transition-state theory on rev-vdW-DF2//r²SCAN+rVV10 (no better than guessing on published processes) gives the initial uptake of tetrakis(dimethylamido)titanium after the inhibitor (dimethylamino)trimethylsilane (100 Pa; a full layer wherever it stays) on bare Ru(0001) versus amorphous TiO2 with 4.1 OH per nm² (precursor at 10 Pa) (remark: this method missed its lab check on sticking probabilities; first steps on ideal surfaces, not a film's selectivity; one patch of a glass that a learned potential made; the limits are for a further step that takes 1 s or no time; this approach missed its lab check on selectivity; uptake on Ru(0001) may be too high; uptake on TiO2 is rough) a lower bound on the base-10 logarithm of the uptake rate on Ru(0001) relative to TiO2 at 150 °C of 15.2, a lower bound on the base-10 logarithm of the uptake rate on Ru(0001) relative to TiO2 at 250 °C of 12.4, a lower bound on the base-10 logarithm of the uptake rate on Ru(0001) relative to TiO2 at 350 °C of 10.5, an upper limit of the common logarithm of the uptake rate on Ru(0001) divided by that on TiO2, 150 °C of 18.3, an upper limit of the common logarithm of the uptake rate on Ru(0001) divided by that on TiO2, 250 °C of 15.0 and an upper limit of the common logarithm of the uptake rate on Ru(0001) divided by that on TiO2, 350 °C of 12.7.